Simulation summary

[r2SCAN+rVV10] NH adsorbed on bare Rh(111), coverage 1.01 per nm², intact: deformation energy of the surface = 0.21 eV, deformation energy of the adsorbate = 0.01 eV, interaction energy of the deformed adsorbate and surface = -4.88 eV, nonlocal dispersion term of the adsorption energy = -0.15 eV, zero-point energy change on adsorption = 0.19 eV, highest harmonic wavenumber of the adsorbate = 3456 cm-1
[LAK on r2SCAN geometries] InGaZnO4 in a low-density amorphous state at 4.75 g/cm³, Ga atom (bonded to 4 O; 3.46 Å from the defect) at interstitial H (charge -1; as a hydroxyl; nearest metals Zn at 2.3 Å, Ga at 2.3 Å, In at 2.6 Å, In at 2.8 Å and In at 2.8 Å) (remark: such values missed their lab check; a learned potential made the glass; it may ionize in a larger cell; metals trap two of the electrons, and in HSE06 such forms are almost never as stable as charge +1; includes a lasting rearrangement of the glass): quadrupole coupling C_Q of ⁷¹Ga = 25.8 MHz
[LAK on r2SCAN geometries] amorphous In-Ga-Zn-O (In:Ga:Zn = 1:4:1), Ga atom (bonded to 4 O; 2.45 Å from the defect) at interstitial H (charge +1; as a hydroxyl; nearest metals In at 2.4 Å, Ga at 2.5 Å, Ga at 2.6 Å, Ga at 2.8 Å and Ga at 3.0 Å) (remark: such values missed their lab check; a learned potential made the glass): quadrupole coupling C_Q of ⁷¹Ga = -10.8 MHz
[LDA] Ca-substituted anatase TiO2 with 1 Ca on the Ti sublattice and 1 vacancy on the O sublattice per 8 f.u., lowest-energy config. found, zero-stress cell, s.g. Cm, ideal-anatase axes a ≤ b, monodomain, const. strain, 0 K (remark: the same calculation in r2SCAN+rVV10 missed its lab check; the anatase cell is probably only metastable; the cell is polar, so this may be a frozen ferroelectric's response): lowest principal static permittivity = 20.1, middle principal static permittivity = 32.5, highest principal static permittivity = 39.7
[PBEsol] tantalum carbide (Fm-3m, #225), random distribution of B on the C sublattice, concentration 24% on the carbon sublattice, 12.0 per 100 sites overall: density of states at the Fermi level = 0.29 states/(eV atom)
[transition-state theory on optB88-vdW//r2SCAN+rVV10] bare Mo(110), bis(ethylbenzene)molybdenum adsorbed on a full inhibitor layer of ethanol (bound by EtOH → C2H5O* + ½ H2; 5.9 per nm²), 1.54 nm² cell (remark: not checked against measurements; with estimated vibrations): log10 of the rate constant of molecular desorption in s⁻¹ (150 °C) = 12.1
[r2SCAN ΔSCF on r2SCAN+rVV10 geometries] gaseous tricarbonyl(nitrosyl)cobalt (Co(CO)3(NO)), Co atom (bonded to N and 3 C), one molecule in free space (remark: less sure for a transition metal in a compound): core-level Co 2p3/2 binding-energy shift (relative to Co bonded to 7 C in gaseous CoCp(CO)2) = 1.29 eV, initial-state part of the Co 2p3/2 shift (relative to Co bonded to 7 C in gaseous CoCp(CO)2) = 1.53 eV, final-state (screening) part of the Co 2p3/2 shift (relative to Co bonded to 7 C in gaseous CoCp(CO)2) = -0.24 eV
[LAK on r2SCAN geometries] amorphous In-Ga-Zn-O (In:Ga:Zn = 1:3:6), Zn atom (bonded to 4 O; to 5 O without the defect; 3.15 Å from the defect) at interstitial H (charge -1; as a hydroxyl; nearest metals Zn at 2.5 Å, Zn at 2.6 Å, Zn at 2.7 Å, Ga at 2.8 Å and Ga at 2.8 Å) (remark: such values missed their lab check; a learned potential made the glass; metals trap two of the electrons, and in HSE06 such forms are almost never as stable as charge +1): quadrupole coupling C_Q of ⁶⁷Zn = -16.3 MHz
[transition-state theory on optB88-vdW//r2SCAN+rVV10 (no better than guessing on published processes)] bare Mo(110) vs. amorphous Si3N4, NH2 and NH densities 4.3 and 4.3 nm⁻², initial uptake of MoO2Cl2 after the inhibitor CF3COOH (100 Pa; a full layer wherever it stays), partial pressure of the precursor: 10 Pa (remark: r2SCAN+rVV10 missed its lab check on sticking probabilities; first steps on ideal surfaces, not a film's selectivity; one patch of a glass that a learned potential made; the limits are for a further step that takes 1 s or no time; the slab has a lower form; this approach missed its lab check on selectivity; uptake on Mo(110) is rough; uptake on Si3N4 may be too high): lower limit of log10 of the uptake rate on Mo(110) over that on Si3N4 (250 °C) = 3.6, lower limit of log10 of the uptake rate on Mo(110) over that on Si3N4 (400 °C) = -0.2, upper limit of log10 of the uptake rate on Mo(110) over that on Si3N4 (250 °C) = 9.5, upper limit of log10 of the uptake rate on Mo(110) over that on Si3N4 (400 °C) = 8.5
[ωB97X-D3(BJ)] gaseous Fe(dmbd)⁻, sextet, anion of: (2,3-dimethylbutadiene)iron (remark: a ground state's spin is unsure; the ion may have a lower form): shortest Fe-C distance (center to ligand) = 2.167 Å, longest Fe-C distance (center to ligand) = 2.187 Å
[LC-ωPBE-D3(BJ)/SMD//B3LYP-D4] HF-mediated Si–O bond scission in the SiO2 model cluster SiF3-OSi(OH)F2 in water, microsolvated by 3 extra waters, 1 mol/L etchant, associative route (remark: this method missed its lab check; the change with temperature is unreliable): log10 of the Eyring rate per bond in s⁻¹ (80 °C, 1 mol/L of etchant) = 7.5
[LC-ωPBE-D3(BJ)/SMD//B3LYP-D4] the aqueous cleavage of the Si-O bond of Si(OH)3-OZr(OH)3 (a cluster model of a silicate of Zr) by H3PO4, 3 further explicit waters, etchant at 1 mol/L, associative path (remark: this method missed its lab check; the change with temperature is unreliable; the metal has fewer neighbors than in many solids, so may react far more easily than its film; the metal may hold too few waters; forms with a further bridge, which can be much lower, were left out): log10 of the Eyring rate per bond in s⁻¹ (80 °C, 1 mol/L of etchant) = 2.4, log10 of the Eyring rate per bond in s⁻¹ (160 °C, 1 mol/L of etchant) = 4.3
[transition-state theory on r2SCAN+rVV10] amorphous Ta2O5 with 4.7 OH/nm², reaction O-H* + Ru(EtCp)2 → O-Ru(EtCp)* + EtCpH (Ru(EtCp)2 = bis(ethylcyclopentadienyl)ruthenium) at a full inhibitor layer of acetylacetone (enol) (bound by Hacac + OH* → C5H7O2* + H2O; 3.1 per nm²), A = 1.27 nm², P = 10 Pa (remark: not checked against measurements; crowded by its periodic images; no saddle was found; one patch of a glass that a learned potential made; the products lie above the transition state; the slab has a lower form; with estimated vibrations): log10 of the net rate per site in s⁻¹, ignoring competing reactions (150 °C) = -15.1, log10 of the net rate per site in s⁻¹, ignoring competing reactions (250 °C) = -12.6, log10 of the net rate per site in s⁻¹, ignoring competing reactions (350 °C) = -10.8
[r2SCAN+rVV10//rev-vdW-DF2] solid Al(C14H28NSi3)(Et)2 (C14H28NSi3 has SMILES C[Si](C)(C)[C-]([Si](C)(C)C)[Si](C)(C)c1ccccn1), molecular crystal, space group P-1, 2 formula units per primitive cell (remark: the same calculation in rev-vdW-DF2 missed its lab check on differences between like compounds): static sublimation energy (no vibrations) = 139.1 kJ/mol, sublimation enthalpy at 298 K (estimated as the static energy minus 2RT) = 134.1 kJ/mol
[r2SCAN-D4//ωB97X-D3(BJ)] reactant complex of the gas-phase oxidative addition Ru(tmm)(CO)2 + SiH2Cl2 → RuH(SiHCl2)(tmm)(CO)2, singlet; tmm: trimethylenemethane (remark: not checked against measurements): enthalpy at 298 K relative to the separated reactants = -62.8 kJ/mol
[HSE06 on r2SCAN+rVV10 geometries] Y-doped wurtzite GaN with Y on 8.33% of cation sites, (0001) film, εxx = εyy = +1%, single SQS cell (Ga44Y4N48), lowest unconstrained switching pathway found, 48 f.u. switched: calculated band gap (at the transition state) = 2.86 eV
[ωB97M-V/SMD//B3LYP-D4] aqueous-phase scission of the yttrium–oxygen bond in YF2(H2O)-OY(OH)2(H2O) (a molecular model for Y2O3) by the F⁻ ion, plus 3 explicit H2O, etchant conc. 1 M, route beginning with attachment of the incoming group to the metal (remark: this method missed its lab check; the metal has fewer neighbors than in many solids, so may react far more easily than its film; the metal may hold too few waters; ωB97M-V's barriers on metals are below measured ones; forms with a further bridge, which can be much lower, were left out): gas-phase electronic part of the Gibbs energy barrier at 25 °C = 34.8 kJ/mol, continuum solvation part of the Gibbs energy barrier at 25 °C = 17.8 kJ/mol, zero-point part of the Gibbs energy barrier at 25 °C = -5.2 kJ/mol, thermal enthalpy part of the Gibbs energy barrier at 25 °C = -1.0 kJ/mol, entropic (-TΔS) part of the Gibbs energy barrier at 25 °C = 0.0 kJ/mol
[r2SCAN+rVV10] ZnEt2 adsorbed on fluorinated monoclinic HfO2(001), with 7.6 bridging F per nm², undissociated, 0.95 molecules/nm² (remark: one of several forms of this termination; the surface is metastable, as it has a lower form): net Bader charge on the adsorbate = 0.11 e, vacuum level shift on adsorption = -0.39 eV
[ωB97M-V/SMD//B3LYP-D4 with no outer waters] [SnCl(OH)4(H2O)]− in water, singlet octahedral complex: intrinsic atomic orbital charge on Sn = 1.83 e, intrinsic atomic orbital charge on the Cl ligand = -0.57 e, mean intrinsic atomic orbital charge per hydroxide ligand = -0.60 e, intrinsic atomic orbital charge on the water ligand = 0.14 e, intrinsic atomic orbital charge on the most positive H = 0.431 e
[rev-vdW-DF2 on r2SCAN+rVV10 geometries] hydrogenated amorphous silicon, with 10% H (modelled as H12Si108), reaction Si-Si + NH3 → Si-NH2 + H-Si of one molecule with one Si-Si bond, at one 2.49 Å bond picked for a low transition state, with the attacked Si bonded to 4 Si, and the leaving Si to 4 Si at angles of 82°, 111° and 132° to the bond (remark: barely checked against measurements; a learned potential made the glass; probably about 0.2 eV too low, to judge by coupled cluster on molecules; the highest of 2 saddles): activation barrier (from the molecule's lowest state beside the bond) = 0.63 eV
[HSE06] an O vacancy with added 2 F near the interface of amorphous SiO2 on amorphous InGaZnO4 (model 2), 1.7 Å into the amorphous SiO2 from interface 1 (remark: one site in one model; shallow levels aren't counted): stable charge across the gap of amorphous InGaZnO4 = 0.00 e
[HSE06] hydrogen interstitial (H_i) in amorphous In-Zn oxide with In:Zn = 1:1, average over sites (remark: a learned potential made the glass; not checked against measurements; some of its traps are shallow in r2SCAN, and may ionise in a larger cell): energy as a hydroxyl beside two trapped electrons less that as a hydride (charge -1) = -0.48 eV
[rev-vdW-DF2] Co(NO) on the Co/Si-terminated (100) surface of CoSi (remark: this method missed its lab check): formation energy (against Co(s), NH3(g), H2O(g) and H2(g)) = 2.23 eV
[r2SCAN on r2SCAN+rVV10 geometries] pristine RuAl(110), Mo atom (bonded to 5 Cl, and to Al of the surface) of intact adsorbed MoCl5, areal coverage of 1.00 per square nanometer (remark: at best metastable, as a reacted form is lower; may include a change of magnetic state): Bader charge of Mo (with the core hole, counting its charge) = 0.99 e, local spin moment of Mo (with the core hole) = -1.72 μB, adsorbate's gain of Bader electrons with the core hole (which overstates the charge transfer) = 1.10
[scalar-relativistic r2SCAN] an isolated pair of neutral Sb and La atoms, lowest electronic state found: highest occupied orbital energy (0.35 Å apart) = -3.40 eV, highest occupied orbital energy (0.4 Å apart) = -3.53 eV, highest occupied orbital energy (0.45 Å apart) = -4.34 eV, highest occupied orbital energy (0.5 Å apart) = -6.66 eV, highest occupied orbital energy (0.6 Å apart) = -4.63 eV, highest occupied orbital energy (0.7 Å apart) = -5.19 eV
[r2SCAN on HSE06 geometries] 4H-silicon carbide (P63mc, #186), (As(Si)–V(Si)) defect complex, 4H polytype, charge -1, spin 1, on the quasi-cubic site of Si and the quasi-cubic site of Si, about C1 symmetry, nucleus: Si with 4 C at 1.83 to 1.90 Å, 4.92 Å from the atom with the most spin: net spin on the atom (in its Voronoi cell) = 0.004 electrons
[r2SCAN] Al6Re (Cmcm), Al vacancy (remark: this method missed its lab check on diffusion in compounds): migration barrier (along a) = 0.82 eV, activation energy of diffusion, formation plus migration (along a, stoichiometric crystal at 300 °C) = 2.06 eV, migration barrier (along b) = 0.71 eV, activation energy of diffusion, formation plus migration (along b, stoichiometric crystal at 300 °C) = 1.95 eV, migration barrier (along c) = 0.50 eV, activation energy of diffusion, formation plus migration (along c, stoichiometric crystal at 300 °C) = 1.75 eV
[rev-vdW-DF2//r2SCAN+rVV10] hydroxylated α-cristobalite SiO2(101) (single silanols, 4.9 OH/nm²), reaction O-SiH(NMe2)2* + NH2 → O-SiH(NMe2)(NMeCH2)* + NH3 (hydrogen abstraction by a radical; following O-H* + SiH(NMe2)3 → O-SiH(NMe2)2* + HNMe2; the grafted Si is bonded to one O of the surface), 1.63 nm² supercell (remark: not checked against measurements; depends by tenths of an eV on whether the radical is hydrogen-bonded; depends on whether the radical takes a hydrogen bond): activation barrier (from the adsorbed state) = 0.02 eV, transition-state energy (relative to the separated reactants) = -0.25 eV, reverse barrier (from the adsorbed products) = 0.70 eV, overall barrier (largest rise from any state to a later one, desorption included) = 0.17 eV
[LAK on r2SCAN geometries] amorphous Ga-Zn oxide (Ga:Zn = 5:1), O atom (bonded to 2 Ga and 1 Zn; 2.77 Å from the defect) at an O vacancy holding two H (charge +2; as one H on metal and a hydroxyl; the missing O was bonded to 2 Ga and 2 Zn; nearest metals Ga at 1.8 Å, Zn at 2.2 Å, Ga at 2.3 Å, Zn at 2.5 Å and Ga at 3.2 Å) (remark: such values missed their lab check; a learned potential made the glass): quadrupole coupling C_Q of ¹⁷O = 5.33 MHz
[ωB97M-V/SMD//B3LYP-D4] third transition state in the aqueous cleavage of the Si-C bond of SiF3-CH3 (a cluster model of a low-k organosilicate) by HF, 6 further explicit waters, etchant at 1 mol/L, associative path; at this point: Si-C breaks and H transfer: Si-C Wiberg bond order (bond to the leaving group) = 0.38, intrinsic atomic orbital charge on the central Si = 1.96 e, intrinsic atomic orbital charge on the leaving C = -0.94 e
[rev-vdW-DF2] atomic F adsorbed on Ni-terminated δ-Ni2Si(100) (axes b < a < c): shortest bond from adsorbate F to surface Si = 1.65 Å
[r2SCAN + a Boltzmann size-effect model] WC-type tantalum nitride, J ∥ [0001] on (11-20), single crystal, Fuchs-Sondheimer-type diffuse surfaces with p = 0 (remark: not checked against measurements; its bulk resistivity comes from a calculation that missed its lab check): square-wire resistivity at 295 K (5 nm wide) = 868 μΩ cm, square-wire resistivity at 295 K (10 nm wide) = 471 μΩ cm, square-wire resistivity at 295 K (20 nm wide) = 268 μΩ cm